First-principles data

crystal  case  functional  remark  result
SiH₃Cl* → SiH₃* + Cl* on the Ni-terminated (100) surface of δ-Ni₂Si (b < a < c setting) with 2.9 CH₂CHCH₂/nm² preadsorbed  A = 1.05 nm²  r2SCAN+rVV10//rev-vdW-DF2  the same calculation in rev-vdW-DF2 missed its lab check on clean surfaces' barriers; the layer rearranges into a higher form than its reference, and a lower one may exist; the barrier may be too high, as the path starts above the reactants' lowest state; the barrier may be too low, as DFT didn't follow the whole path  activation barrier from the adsorbed reactant 0.81 eV; reverse activation barrier from the separately adsorbed products 1.32 eV
monoclinic ZrO₂  hydrogen interstitial defect next to an yttrium-on-zirconium substitution, charge -1, spin 1/2, about C1 symmetry, nucleus: O with 4 Zr at 2.15 to 2.26 Å, 3.87 Å from the atom with the most spin  HSE06  this charge is never the stable one  isotropic ¹⁷O hyperfine coupling a -0.86 MHz; axial ¹⁷O hyperfine coupling b (A∥ = a + 2b) -2.82 MHz; quadrupole coupling eQVzz/h of ¹⁷O -0.63 MHz; field-gradient asymmetry η 0.45; net spin on the atom (in its Voronoi cell) 0.030 electrons; net p spin on the atom (in its PAW sphere) 0.009 electrons